Task: estimate the r2SCAN meta-GGA result for Ba<sub>3</sub>Pt<sub>8</sub>Ga (R3m).
Answer: Pt–Ga nearest-neighbor distance 2.61 Å, first-neighbor distance r(Pt–Pt) 2.72 Å and Ba–Pt nearest-neighbor distance 3.12 Å

Task: estimate the r2SCAN meta-GGA result for K<sub>3</sub>Cd<sub>4</sub>F<sub>12</sub> (Im-3).
Answer: principal EFG component V<sub>zz</sub> at the F site 11.8 ×10²¹ V/m² and electric field gradient asymmetry η at the fluorine nucleus 0.06